Calculated properties

Calculations on the ScZr2Po6(0001) surface (P-31m) with r²SCAN+rVV10 yield a surface energy of 0.2 J/m2. With r²SCAN, we obtain for the Cs2Li7Pt14(0001) surface (P-6) a surface energy of 0.2 J/m2. With r²SCAN, we obtain for the AcThB2C2(010) surface (P-1) a surface energy of 1.3 J/m2. Calculations on the UTiO5(001) surface (P2221) with r²SCAN+rVV10 yield a surface energy of 0.9 J/m2. With r²SCAN, we obtain for the (103) surface of SrAgSF (P4/nmm) a surface energy of 0.7 J/m2. Calculations on the RbCu2Si(001) surface (Cmmm) with r²SCAN+rVV10 yield a surface energy of 0.5 J/m2. Calculations on the Zn4P6N12S(111) surface (I-43m) with r²SCAN (remark: may be polar) yield a surface energy of 2.3 J/m2. With r²SCAN, we obtain for the 3R-CaSi2(10-11) surface a surface energy of 1.0 J/m2. Calculations on the ScMo3(100) surface (Pm-3n) with r²SCAN yield a surface energy of 2.2 J/m2. Calculations on the La2Ni2Si(103) surface (I4/mmm) (spin-unpolarized) with r²SCAN (remark: perhaps lowered by a distortion) yield a surface energy of 0.4 J/m2. With r²SCAN, we obtain for the BaAg(210) surface (Pnma) a surface energy of 0.4 J/m2. With r²SCAN, we obtain for the HfZr2(021) surface (Cmcm) a surface energy of 1.8 J/m2. With r²SCAN, we obtain for the TiAl3-type HfGa3(101) surface a surface energy of 1.3 J/m2.